Simulation summary

Calculations on CdGeTi2O6 (space group R3) (on the lattice of MgGeTi2O6) with r2SCAN meta-GGA (remark: without LO-TO splitting) yield a top zone-centre optical mode of 693 cm⁻¹.
Calculations on WTiO5 (space group Pmn2_1, no. 31) with DFT (PBE) yield an atomic volume of 14 Å^3/atom.